DFT results

Calculations on TlPbZrTaO6 (space group R3m) (element: Zr) with harmonic phonons in HSE06 (as a correction to r2SCAN's) yield a root-mean-square displacement of Zr along one axis at 0 K by HSE06 of 0.0333 Å and a root-mean-square displacement of Zr along one axis at 298 K by HSE06 of 0.069 Å.